Simulation summary

DFT-HSE06 gives a complex of a N substitutional on O and a C substitutional on O in monoclinic zirconium oxide (space group P2$_{1}$/c) (charge 0, spin 1/2, on the O site with 4 Zr at a mean 2.21 Å and the O site with 3 Zr at a mean 2.09 Å, about C1 symmetry) (remark: this charge is never the stable one) a sum of C atomic spin populations of 0.36 electrons, a sum of N atomic spin populations of 0.36 electrons, a sum of O atomic spin populations of 0.11 electrons and a sum of Zr atomic spin populations of 0.17 electrons. DFT-HSE06 gives Li at a substitutional site in diamond (carbon) (charge -2, spin 1/2, about C3v symmetry) a sum of C atomic spin populations of 0.92 electrons and a sum of Li atomic spin populations of 0.08 electrons. r²SCAN on HSE06 geometries predicts that a complex of a Ca substitutional on Ga and a C substitutional on O in β-gallia (charge 0, spin 1/2, on the O site with 3 Ga at a mean 1.91 Å and the Ga site with 6 O at a mean 2.00 Å, about C1 symmetry) has a sum of C atomic spin populations of 0.71 electrons, a sum of Ca atomic spin populations of 0.04 electrons, a sum of Ga atomic spin populations of 0.03 electrons and a sum of O atomic spin populations of 0.22 electrons.